First-principles data

Crystal, Space group, Case, Method, Remark, Result
In₄Al₃P₄As₃, P1, "neutral point defect P_Al (next to 4 P), 28-atom cell, from the pure elements", SCAN, doubtful: it includes the strain energy of another functional's geometry, formation energy 3.32 eV
TaNi₉Sb₂ (tantalum nickel antimonide), P4/mmm, "neutral point defect V_Ni (site 1 of 4), 48-atom cell", PBEsol, -, density of states within about 0.4 eV of the Fermi level 0.672 states/eV per atom